Within DFT (r2SCAN), Tl₂SnF₆ (space group Fm3̄m) is found to have a density ρ of 6.52 g/cm³, a ΔE vs. competing phases of 32 meV atom⁻¹ and a cohesive energy of 3.84 eV per atom.

Within PBEsol+DMFT at 600 K, paramagnetic, crednerite CuMnO₂ (double counting: following, kelvin: 600) is found to have an E_g (DMFT, paramagnetic) of 1.5 eV, a maximum single-axis long-lived local moment of the paramagnetic phase from DMFT of 3.9 Bohr magnetons and a highest DMFT-calculated instantaneous local moment along the quantization axis of 4.00 Bohr magnetons.

MnZn₂ (space group Fd3̄m) (transition: Néel) was studied in PBE force theorem, where its paramagnetic Curie temperature θ_p (force theorem) equals 244 K.

Within hybrid DFT (HSE06), Ba₂SF₂ (space group P3̄m1) is found to have a theoretical bandgap of 4.47 eV.

LiAsTe₂ (space group I4₁/amd) was studied in hybrid DFT (HSE06), where its theoretical bandgap equals 0.00 eV.

AgBiS₂ (space group C2) was studied in r2SCAN+D4, where its magnetic moment per atom equals 0.00 μB/atom.

SrLaCoO4 (space group P-1) was studied in r2SCAN+U, where its mean atomic volume equals 13.1 Å^3/atom.

CaBiO2Cl (space group P21/m) was studied in hybrid DFT (HSE06), where its mean atomic volume equals 20.0 Å^3/atom.

Within DFT (r2SCAN), TiBeGe (space group P6₃/mmc) is found to have a shear modulus G of 98 GPa and an elastic modulus (E) of 236 GPa.

Within hybrid DFT (HSE06), AuAlS₂ (space group P3₂21) is found to have a theoretical minimum vertical gap between the valence and conduction bands of 3.32 eV.

CsCuF₄ (space group P6̄2m) was studied in DFT (r2SCAN), where its density ρ equals 4.53 g/cm³, its ΔE vs. competing phases equals -32 meV atom⁻¹ and its cohesive energy equals 3.56 eV per atom.

AsTeS (space group P2₁/c) was studied in r2SCAN+D4, where its density ρ equals 4.67 g/cm³ and its ΔE vs. competing phases equals 88 meV atom⁻¹.

BaAs₂ (space group Pc) was studied in hybrid DFT (HSE06), where its theoretical bandgap equals 0.89 eV.

NaCu₂VSe₄ (space group Ama2) was studied in hybrid DFT (HSE06), where its theoretical bandgap equals 1.50 eV.

Within hybrid DFT (HSE06), Li₅CuN₂ (space group Pmmm) is found to have a magnetic moment per atom of 0.00 μB/atom.

Within DFT (r2SCAN), LiMn₂SbO₆ (space group P312) is found to have a density ρ of 5.16 g/cm³, a ΔE vs. competing phases of 33 meV atom⁻¹ and a cohesive energy of 4.69 eV per atom.

TiNbZn (space group P6₃/mmc) was studied in DFT (r2SCAN), where its mean atomic volume equals 16.3 Å^3/atom.

Within PBE+U, Li₃Co₂Fe₂O₈ (space group C2/m) is found to have a mean atomic volume of 9.2 Å^3/atom.

Within r2SCANh, K₂MnOF₄ (space group P4/mmm) is found to have a mean atomic volume of 15.6 Å^3/atom.

Within hybrid DFT (HSE06), Sm₄Ni₃WO₁₂ (space group P1̄) (remark: 4f moments left out) is found to have a magnetic moment per atom of 0.10 μB/atom.

Within DFT (PBE), NaCl-type LaTe is found to have a magnetic moment per atom of 0.00 μB/atom.

FeO (space group P4₂/mmc) was studied in r2SCAN+U, where its maximal altermagnetic spin-splitting energy equals 1.96 eV, its mean altermagnetic spin-splitting energy ⟨ΔE⟩ equals 0.614 eV and its altermagnetic (AM) stabilisation energy ΔE = min(E_non-AM) − min(E_AM) equals 3.3 meV per magnetic atom.

AgMnO₂ (space group C2/m) was studied in r2SCAN+U, where its magnetic moment per atom equals 0.00 μB/atom.

quaternary Heusler TaFeCoAl was studied in DFT (r2SCAN), where its E_f equals -0.38 eV per atom.